Calculated properties

We ran HSE06 on r2SCAN geometries on an In atom (bonded to 6 O; to 7 O without the defect; 2.21 Å from the defect) at an O vacancy holding one H (charge -1; as H on metal; the missing O was bonded to 2 In and 2 Ga; nearest metals Ga at 1.9 Å, In at 2.1 Å, In at 2.2 Å, Ga at 2.3 Å and Ga at 3.6 Å) in amorphous In-Ga-O with In:Ga = 1:1 (remark: such values missed their lab check, which had only other elements; a learned potential made the glass; metals trap two of the electrons, and in HSE06 such forms are almost never as stable as charge +1) and found that its QCC C_Q for In-115 is -121 MHz.

When an In atom (bonded to 6 O; 3.53 Å from the defect) at interstitial H (charge +1; as a hydroxyl; nearest metals Ga at 2.5 Å, Zn at 2.6 Å, Zn at 2.8 Å, In at 2.9 Å and In at 2.9 Å) in amorphous oxide with a metal composition of In:Ga:Zn = 2:3:1 is calculated with HSE06 on r2SCAN geometries (remark: such values missed their lab check, which had only other elements; a learned potential made the glass), the QCC C_Q for In-115 is -289 MHz.

When an In atom (bonded to 5 O; 2.97 Å from the defect) at interstitial H (charge -1; as H on metal; nearest metals In at 1.8 Å, In at 2.2 Å, In at 2.8 Å, In at 3.0 Å and In at 3.3 Å) in amorphous In-Zn-O with In:Zn = 5:1 is calculated with HSE06 on r2SCAN geometries (remark: such values missed their lab check, which had only other elements; a learned potential made the glass; the structure isn't a minimum in HSE06; usually not the lowest form at this charge), the QCC C_Q for In-115 is 165 MHz.

When an In atom (bonded to 6 O; 3.51 Å from the defect) at an O vacancy (charge 0; the missing O was bonded to 3 In and 1 Zn; nearest metals In at 2.0 Å, In at 2.1 Å, Zn at 2.5 Å, In at 2.7 Å and Zn at 2.9 Å) in amorphous oxide with a metal composition of In:Ga:Zn = 3:1:1 is calculated with r2SCAN (remark: such values missed their lab check, which had only other elements; a learned potential made the glass; it may ionize in a larger cell), the QCC C_Q for In-115 is -119 MHz and the asymmetry ηQ of the quadrupole coupling tensor is 0.64.

We ran LAK on r2SCAN geometries on an In atom (bonded to 4 O; to 5 O without the defect; 3.34 Å from the defect) at two interstitial H from a split H2 (charge 0; as one H on metal and a hydroxyl; the metals nearest to either H are In at 1.7 Å, In at 2.7 Å, In at 2.8 Å, In at 2.9 Å and In at 3.2 Å) in non-crystalline In2O3 (remark: such values missed their lab check, which had only other elements; a learned potential made the glass; includes a lasting rearrangement of the glass) and found that its QCC C_Q for In-115 is 289 MHz.

We ran LAK on r2SCAN geometries on an In atom (bonded to 7 O at 2.07 to 2.55 Å) in amorphous oxide with a metal composition of In:Ga:Zn = 4:1:1 (pristine, quenched model 7) (remark: such values missed their lab check, which had only other elements; a learned potential made the glass) and found that its QCC C_Q for In-115 is -224 MHz.

We ran LAK on r2SCAN geometries on an In atom (bonded to 5 O; 3.90 Å from the defect) at interstitial H (charge +1; as a hydroxyl; nearest metals In at 2.6 Å, In at 2.6 Å, In at 2.7 Å, Zn at 2.8 Å and Zn at 2.9 Å) in amorphous In-Zn-O with In:Zn = 2:1 (remark: such values missed their lab check, which had only other elements; a learned potential made the glass; the sign means little, as η is near 1) and found that its QCC C_Q for In-115 is 164 MHz.

When an In atom (bonded to 5 O; to 6 O without the defect; 2.43 Å from the defect) at interstitial H (charge +1; as a hydroxyl; nearest metals In at 2.4 Å, In at 2.4 Å, Ga at 2.4 Å, Zn at 2.6 Å and Zn at 3.2 Å) in amorphous oxide with a metal composition of In:Ga:Zn = 3:1:2 is calculated with LAK on r2SCAN geometries (remark: such values missed their lab check, which had only other elements; a learned potential made the glass; the sign means little, as η is near 1), the QCC C_Q for In-115 is 241 MHz.

When an In atom (bonded to 5 O; 3.30 Å from the defect) at an O vacancy (charge +2; the missing O was bonded to 2 In, 1 Ga and 1 Zn; nearest metals Ga at 2.1 Å, Zn at 2.4 Å, In at 2.4 Å, In at 2.7 Å and Ga at 3.0 Å) in amorphous oxide with a metal composition of In:Ga:Zn = 2:1:2 is calculated with r2SCAN (remark: such values missed their lab check, which had only other elements; a learned potential made the glass; includes a lasting rearrangement of the glass), the QCC C_Q for In-115 is 162 MHz and the asymmetry ηQ of the quadrupole coupling tensor is 0.58.

When an In atom (bonded to 6 O at 2.08 to 2.65 Å) in amorphous oxide with a metal composition of In:Ga:Zn = 3:2:1 (pristine, quenched model 6) is calculated with LAK on r2SCAN geometries (remark: such values missed their lab check, which had only other elements; a learned potential made the glass; the sign means little, as η is near 1), the QCC C_Q for In-115 is 138 MHz.

When an In atom (bonded to 6 O at 2.11 to 2.34 Å) in amorphous In-Zn oxide (In:Zn = 1:1) (defect-free, quenched sample 5) is calculated with LAK on r2SCAN geometries (remark: such values missed their lab check, which had only other elements; a learned potential made the glass), the QCC C_Q for In-115 is -81 MHz.

We ran LAK on r2SCAN geometries on an In atom (bonded to 6 O; 3.39 Å from the defect) at an O vacancy (charge +2; the missing O was bonded to 2 In and 1 Ga; nearest metals Ga at 2.0 Å, In at 2.0 Å, In at 2.5 Å, In at 3.4 Å and In at 3.4 Å) in amorphous In-Ga oxide (In:Ga = 2:1) (remark: such values missed their lab check, which had only other elements; a learned potential made the glass) and found that its QCC C_Q for In-115 is 85 MHz.